{"compound": "Zr2MnSi2", "space_group": "No. 12", "method": "PBEsol", "formation energy [eV per atom]": -0.9}
{"compound": "Au4Ag2Cd3", "space_group": "No. 12", "method": "vdW-DF-cx", "formation energy [eV per atom]": -0.1}